First-principles data

crystal  symmetry  system  method  remark  result
COH* dissociation to OH* + C* on MnP-type RhSi(011) (Si termination, b < a < c setting)  -  -  r²SCAN+rVV10//rev-vdW-DF2  the same calculation in rev-vdW-DF2 missed its lab check  activation energy from the adsorbed reactant 0.93 eV
TiF<sub>3</sub>(ads) → TiF<sub>2</sub>(ads) + F(ads) on TiN(100) with mixed N/Ti termination  -  -  optB88-vdW//rev-vdW-DF2  this method puts whole depositions too far uphill  reaction energy with each species adsorbed separately 0.48 eV
the reaction CH2NH2* → CH2NH* + H* on Si-terminated NbSi2(10-12)  -  -  harmonic transition-state theory on optB88-vdW//rev-vdW-DF2  the same calculation in rev-vdW-DF2 missed its lab check on barriers  log10 k<sub>fwd</sub> (s⁻¹) at 200 °C 1.7; log10 k<sub>fwd</sub> (s⁻¹) at 300 °C 3.7; log10 k<sub>fwd</sub> (s⁻¹) at 400 °C 5.1; common logarithm of the rate constant of the back reaction in s⁻¹ per site, at 300 °C and unit coverages 2.2
silicon  Fd-3m  (111) cleavage through a layer of interstitial H, H coverage 7.8 atoms nm⁻² or 1 per primitive 1×1 cell of the plane, no net cell charge, cut through a 2.36 Å interlayer gap, H embedded in the bulk before separation  r2SCAN  the guests' form in the crystal is probably only metastable  partial charge on hydrogen from Bader analysis -0.51 e; nearest H–Si separation 1.739 Å; out-of-plane expansion at the sheet 0.95 Å